Simulation summary

compound	symmetry	case	method	remark	result
AgCuNi8Sn2	#156	-	SCAN+rVV10	-	mean density of states in a window of roughly ±0.4 eV centred on EF 1.035 states/eV per atom
Ni5Cu3In4	P3m1	at 4 GPa	r2SCAN	-	mean density of states in a window of roughly ±0.4 eV centred on EF 0.517 states/eV per atom
Al2O7W2	#12	at 5 GPa	PBEsol	-	mean density of states in a window of roughly ±0.4 eV centred on EF 0.153 states/eV per atom
BaNi4O7	P63/m	on the lattice of BaFe4O7	r2SCAN	doubtful	mean density of states in a window of roughly ±0.4 eV centred on EF 0.341 states/eV per atom; spin polarization near EF -97.84 %; largest atomic spin magnetic moment 1.730 μB